DFT results

crystal & space group & system & theory & remark & result & experimental value \\
\hline
chalcopyrite AgAlS$_{2}$ & - & - & r²SCAN & - & mass density 3.903 g/cm3; ⟨d$_{NN}$⟩ 2.333 angstrom; a-axis length 5.723 angstrom; c 10.34 angstrom; mean Al-site bond distance (CN = 4) 2.256 angstrom & density = 3.94 g/cm³ (chalcopyrite), a = 5.707, c = 10.28 Å (chalcopyrite, 298 K) \\
Ti4 W1 & R$\bar{3}$m & - & r²SCAN & - & mass density 7.451 g/cm3; ⟨d$_{NN}$⟩ 2.626 angstrom; a-axis length 4.582 angstrom; c 13.80 angstrom; mean Ti-site bond distance (CN = 14) 2.980 angstrom & - \\
Cu3 V2 Zn1 & P4/mmm & - & r²SCAN & - & mass density 8.018 g/cm3; ⟨d$_{NN}$⟩ 2.566 angstrom; a-axis length 2.566 angstrom; c 11.25 angstrom; mean Cu-site bond distance (CN = 12) 2.595 angstrom & - \\
B1 Ca1 P1 Pt2 & I4mm & - & r²SCAN & - & mass density 10.57 g/cm3; ⟨d$_{NN}$⟩ 2.298 angstrom; a-axis length 3.954 angstrom; c 9.485 angstrom; mean Pt-site bond distance (CN = 4) 2.421 angstrom & - \\
C1 Si2 & I$\bar{4}$m2 & - & r²SCAN & - & mass density 2.893 g/cm3; ⟨d$_{NN}$⟩ 1.996 angstrom; a-axis length 3.301 angstrom; c 14.36 angstrom; avg. 1NN shell distance (Si site) 2.047 angstrom & - \\
Ag1 Au1 Cu2 Si4 Sr2 & C222 & - & GGA-PBEsol & - & mass density 6.572 g/cm3; ⟨d$_{NN}$⟩ 2.602 angstrom; a-axis length 5.995 angstrom; unit cell dimension b 10.09 angstrom; c 6.012 angstrom; average bond length from Au to its 4 closest atoms 2.490 angstrom & - \\
Co1 Mo2 Nb3 & P4/mmm & - & r²SCAN & - & mass density 9.227 g/cm3; ⟨d$_{NN}$⟩ 2.730 angstrom; a-axis length 3.193 angstrom; c 9.350 angstrom; avg. 1NN shell distance (Nb site) 2.881 angstrom & - \\
Mg2Hg2ZnS5 & I-4m2 & - & r²SCAN & - & mass density 4.822 g/cm3; ⟨d$_{NN}$⟩ 2.442 angstrom; a-axis length 4.032 angstrom; c 28.61 angstrom; mean Mg-site bond distance (CN = 4) 2.449 angstrom & - \\
Cs$_{2}$AgBiCl$_{6}$ double perovskite & Fm$\bar{3}$m & under biaxial strain of -0.8% in the (001) plane & r²SCAN & - & mass density 4.215 g/cm3; ⟨d$_{NN}$⟩ 2.903 angstrom; shortest center-to-vertex distance in the Cs coordination polyhedron 3.793 angstrom; longest Cs–neighbour distance in the first coordination sphere 3.822 angstrom; (001) out-of-plane strain 0.684 % & - \\
Ge2P2Te5 & P-3m1 & - & r²SCAN+rVV10 & - & mass density 5.958 g/cm3; ⟨d$_{NN}$⟩ 2.839 angstrom; a-axis length 4.035 angstrom; c 16.70 angstrom; mean P-site bond distance (CN = 6) 2.833 angstrom & - \\
cubic CsHgCl$_{3}$ & Pm$\bar{3}$m & - & GGA-PBEsol & doubtful & mass density 4.968 g/cm3; ⟨d$_{NN}$⟩ 2.857 angstrom; a-axis length 5.278 angstrom; mean Hg-site bond distance (CN = 6) 2.639 angstrom & a = 5.45 Å (E2_1 (perovskite type), listed as cubic, diffraction) \\
ordered Al$_{1.5}$Ga$_{0.5}$S$_{3}$ & P1 & - & r²SCAN & - & mass density 2.599 g/cm3; ⟨d$_{NN}$⟩ 2.227 angstrom; a-axis length 6.464 angstrom; unit cell dimension b 6.494 angstrom; c 7.050 angstrom; average bond length from Ga to its 4 closest atoms 2.293 angstrom & - \\
In3AlN4 & P-43m & +1% biaxial strain in the (001) plane & r²SCAN & - & mass density 6.229 g/cm3; ⟨d$_{NN}$⟩ 2.013 angstrom; shortest center-to-vertex distance in the Al coordination polyhedron 1.921 angstrom; longest Al–neighbour distance in the first coordination sphere 1.921 angstrom; (001) out-of-plane strain -1.278 % & - \\
K1 P1 S1 Se2 & Immm & - & HSE & - & mass density 2.822 g/cm3; ⟨d$_{NN}$⟩ 2.423 angstrom; a-axis length 7.302 angstrom; unit cell dimension b 8.853 angstrom; c 9.470 angstrom; mean K-site bond distance (CN = 10) 3.720 angstrom & - \\
Ta3NbMn2 & Fmm2 & - & r²SCAN & - & mass density 13.03 g/cm3; ⟨d$_{NN}$⟩ 2.577 angstrom; a-axis length 5.068 angstrom; unit cell dimension b 8.578 angstrom; c 8.743 angstrom; average bond length from Nb to its 15 closest atoms 3.001 angstrom & - \\
Hg4 Mg1 S3 Te2 & I$\bar{4}$m2 & - & r²SCAN & - & mass density 6.696 g/cm3; ⟨d$_{NN}$⟩ 2.644 angstrom; a-axis length 4.401 angstrom; c 30.17 angstrom; mean Hg-site bond distance (CN = 4) 2.648 angstrom & - \\
HgI & I4/mmm & - & HSE06+D3 & - & mass density 7.294 g/cm3; ⟨d$_{NN}$⟩ 2.678 angstrom; c 11.70 angstrom; avg. 1NN shell distance (I site) 2.732 angstrom & density = 7.78 g/cm³ (tetragonal), a = 4.92, c = 11.6 Å (moschelite) \\
Cd6 S1 Se1 Te4 & Cm & - & HSE & - & mass density 5.535 g/cm3; ⟨d$_{NN}$⟩ 2.680 angstrom; a-axis length 7.797 angstrom; unit cell dimension b 13.53 angstrom; c 7.369 angstrom; β (conventional cell) 90.00 ° & - \\
Nb1 O4 Tl1 & P2/c & - & HSE & - & mass density 7.875 g/cm3; ⟨d$_{NN}$⟩ 1.954 angstrom; a-axis length 4.968 angstrom; unit cell dimension b 5.901 angstrom; c 5.199 angstrom; β (conventional cell) 91.86 ° & - \\
Au5 F8 In1 & I$\bar{4}$m2 & - & GGA-PBEsol & - & mass density 10.19 g/cm3; ⟨d$_{NN}$⟩ 2.180 angstrom; a-axis length 6.859 angstrom; c 8.671 angstrom; avg. 1NN shell distance (Au site) 2.833 angstrom & - \\
Gd1 Sc4 & I4/mmm & - & GGA-PBEsol & not the ground state & mass density 4.507 g/cm3; ⟨d$_{NN}$⟩ 3.225 angstrom; a-axis length 3.284 angstrom; c 23.03 angstrom; mean Gd-site bond distance (CN = 12) 3.333 angstrom & - \\
Al2 B2 In1 N5 & Imm2 & - & HSE & - & mass density 4.742 g/cm3; ⟨d$_{NN}$⟩ 1.712 angstrom; a-axis length 2.906 angstrom; unit cell dimension b 14.38 angstrom; c 4.366 angstrom; mean In-site bond distance (CN = 4) 2.095 angstrom & - \\
Ag3 V2 & I4/mmm & - & r²SCAN & - & mass density 9.081 g/cm3; ⟨d$_{NN}$⟩ 2.690 angstrom; a-axis length 2.690 angstrom; c 21.51 angstrom; mean Ag-site bond distance (CN = 12) 2.822 angstrom & - \\
Be2 Mg2 S1 Se3 & Cm & - & r²SCAN & - & mass density 3.390 g/cm3; ⟨d$_{NN}$⟩ 2.286 angstrom; a-axis length 12.84 angstrom; unit cell dimension b 3.811 angstrom; c 6.815 angstrom; β (conventional cell) 99.50 ° & - \\
O2 Sn1 & P1 & - & GGA-PBEsol & - & mass density 3.096 g/cm3; ⟨d$_{NN}$⟩ 1.946 angstrom; a-axis length 5.743 angstrom; unit cell dimension b 8.276 angstrom; c 8.290 angstrom; mean Sn-site bond distance (CN = 4) 1.951 angstrom & O2 Sn1 (P42/mnm): density = 6.95 g/cm³ (298 K) \\
SiH4 & I-43m & - & HSE06+D3 & - & mass density 0.758 g/cm3; ⟨d$_{NN}$⟩ 1.481 angstrom & - \\
As4 Ca2 In2 Sr1 & C2/m & - & HSE & - & mass density 4.390 g/cm3; ⟨d$_{NN}$⟩ 2.749 angstrom; a-axis length 14.42 angstrom; unit cell dimension b 4.283 angstrom; c 10.97 angstrom; β (conventional cell) 128.9 ° & - \\
Br5 Fr1 Na4 & Immm & - & GGA-PBEsol & - & mass density 3.762 g/cm3; ⟨d$_{NN}$⟩ 2.968 angstrom; a-axis length 4.285 angstrom; unit cell dimension b 6.635 angstrom; c 22.18 angstrom; mean Na-site bond distance (CN = 6) 3.106 angstrom & - \\
Al1 Cu3 Ni2 O6 & C2/m & - & r²SCAN & - & mass density 5.855 g/cm3; ⟨d$_{NN}$⟩ 1.843 angstrom; a-axis length 5.036 angstrom; unit cell dimension b 8.629 angstrom; c 5.858 angstrom; β (conventional cell) 106.2 ° & - \\
O6 Ra2 Sb1 Y1 & Fm$\bar{3}$m & - & GGA-PBEsol & - & mass density 8.266 g/cm3; ⟨d$_{NN}$⟩ 2.230 angstrom; a-axis length 8.479 angstrom; mean Sb-site bond distance (CN = 6) 2.010 angstrom & - \\
La2 Sb1 Te1 & R$\bar{3}$m & - & r²SCAN & - & mass density 6.283 g/cm3; ⟨d$_{NN}$⟩ 3.247 angstrom; a-axis length 4.618 angstrom; c 22.63 angstrom; mean Sb-site bond distance (CN = 6) 3.227 angstrom & - \\
SnGeTe2 & P4/mmm & - & r²SCAN & - & mass density 6.291 g/cm3; ⟨d$_{NN}$⟩ 3.086 angstrom; average bond length from Sn to its 6 closest atoms 3.089 angstrom; average bond length from Ge to its 6 closest atoms 3.089 angstrom & - \\